First-principles data

When a Zn atom (bonded to 4 O; 2.66 Å from the defect) at interstitial H (charge -1; as H on metal; nearest metals Ga at 1.6 Å, Zn at 1.8 Å, Zn at 2.5 Å, Ga at 2.6 Å and Zn at 2.7 Å) in melt-quenched amorphous InGaZnO4 (quench rate 3 K/ps) is calculated with LAK on r2SCAN geometries (remark: such values missed their lab check; a learned potential made the glass; usually not the lowest form at this charge), the ⁶⁷Zn quadrupolar coupling constant C_Q is -27.5 MHz.

We ran RPBE//rev-vdW-DF2 on the reaction TaF5* + AlCl3* → AlCl3F* + TaF4* on Al-terminated Al3Ta(110) (remark: this method puts whole depositions too far uphill) and found that its energy change of the surface reaction, each species adsorbed on its own is -0.27 eV.

When the F-loss channel forming WHF3⁻ in DEA to gaseous WHF4 is calculated with PBE0-D3(BJ)//ωB97X-D3(BJ) (remark: not checked against measurements; a ground state's spin is unsure), the 0 K thermochemical threshold energy is 3.55 eV.

When the dissociative (e,2e) ionization of gas-phase V(OH)2 to OH⁺ and neutral V(OH) is calculated with PBE0-D3(BJ)//ωB97X-D3(BJ) (remark: not checked against measurements), the 0 K thermochemical threshold energy is 17.96 eV.

When the gas-phase oxidative addition Ir(MeCp) + SiH2Cl2 → IrH(SiHCl2)(MeCp) is calculated with PW6B95-D3(BJ)//ωB97X-D3(BJ) (remark: the same calculation in ωB97M-V missed its lab check on transition metals' reaction enthalpies; strong spin-orbit coupling is left out), the molar reaction enthalpy Δ_rH at T = 298 K is -357.6 kJ mol⁻¹.

When LaTe3 (Cmcm) (r2SCAN structure, axes a < c < b) is calculated with HSE06 + Boltzmann transport with a constant mean free path (remark: the same calculation in r2SCAN missed its lab check; without dispersion, so weakly bound layers or chains may lie too far apart; may not be converged; so anisotropic that a polycrystal's value can lie far from the mean; numerically unsure, as it hardly conducts in one direction), the ordinary low-field Hall coefficient R_H for B ∥ a at 295 K (negative for electrons) is -5.86 ×10⁻¹⁰ m³/C, the normal Hall coefficient at 295 K (low field along b, negative for n-type conduction) is 0.023 ×10⁻¹⁰ m³/C, the normal Hall coefficient at 295 K in a weak magnetic field parallel to c (negative for n-type conduction) is -6.11 ×10⁻¹⁰ m³/C and the low-field ordinary Hall constant at 295 K, averaged over field directions (positive if hole-like) is -3.98 ×10⁻¹⁰ m³/C.

We ran ωB97M-V//ωB97X-D3(BJ) on the gas-phase dissociative electron attachment e⁻ + AsCl2(OEt) → AsCl(OEt)⁻ + Cl (remark: not checked against measurements) and found that its 0 K thermochemical threshold energy is 2.04 eV.

When scandium and tantalum co-doped o-ZrO2 (Pbcn), dopant contents 6.25% Sc and 6.25% Ta of cation sites (cell and ions relaxed to zero stress, single Zr28Sc2Ta2O64 SQS cell) is calculated with DFT (PBEsol) (remark: not checked against measurements), the ΔE relative to the polar Pca2_1 phase is 88.9 meV per formula unit.

We ran DFT (r2SCAN) on boron at an interstitial site (B_i) in monoclinic HfO2 (charge +1, atom: O with 1 B at 1.41 Å and 3 Hf at 2.15 to 2.30 Å, 1.4 Å from the defect) and found that its ground-state Bader charge of O is -1.51 e and its defect-induced change in the Bader charge on oxygen is -0.22 e.

When the reaction Al(CH3CH(CH2)CH3)(acac)* → Al(CH3CH(CH2)CH3)* + acac* on Al-terminated θ-CuAl2(001) (acac: acetylacetonate) is calculated with rev-vdW-DF2 (remark: this method missed its lab check; DFT didn't follow the whole path), the barrier height from the adsorbed reactant to the transition state is 0.89 eV.

We ran r2SCAN+rVV10 on methoxo(methyl)bis(methylcyclopentadienyl)hafnium adsorbed on noncrystalline SiO2 with a surface Si-CH3 concentration of 4.1 per nm² (in-plane cell area 1.45 nm²) (remark: not checked against measurements; one patch of a glass that a learned potential made; the slab may have a lower form) and found that its molecular adsorption energy (negative if bound) is -0.72 eV.

When a substitutional manganese impurity at the aluminum site (Mn_Al) in w-AlN (lowest formation energy configuration for each q) is calculated with DFT (r2SCAN) (remark: not checked against measurements), the defect relaxation volume in charge state -1 at E_F = E_VBM is 5.9 Å³, the relaxation volume at charge -1, Fermi level at the bottom of the conduction band is -0.9 Å³, the ∂E^f/∂ε_biax, (001) plane, tensile ε > 0, q = -1, E_F = VBM is -214 meV/% and the slope of defect formation energy vs. tensile strain, uniaxial stress along [100], charge -1, Fermi level at the valence band edge is -76 meV/%.